Compound  Symmetry  Theory  Density of electronic states at ε$_F$ [per eV per atom]
Ti$_2$CuZn$_8$  C2/m  r2SCAN  0.33
PdPtCu  I4mm  r2SCAN  1.15
Ba2SrZn9  R-3m  r2SCAN  0.46
Y$_6$Ir$_5$Au  Cmmm  r2SCAN  0.44
LaRhAu$_2$  I4/mmm  r2SCAN  0.20
CsPdS  C2/m  r2SCAN+rVV10  0.22
Sr3LaAl3TaO12  Cmmm  r2SCAN  0.27
YZrAs  P4/nmm  r2SCAN  0.53
Na$_2$U$_2$ZrS$_6$  C2/m  r2SCAN  0.12
MnNpO$_4$  Cmmm  r2SCAN+U  0.16
Nb4MoSe10  R3m  r2SCAN+rVV10  0.32
Sr$_3$Ag$_3$Zn$_8$  Immm  r2SCAN  0.45
La5PdZn4  P4/mmm  r2SCAN  0.87
Sr$_2$Rh$_3$Sb$_2$  C2/m  r2SCAN  0.54
RbNaPdSb$_2$  Cmcm  r2SCAN+rVV10  0.21
SrRhPdP$_2$  I$\bar{4}$m2  r2SCAN  0.61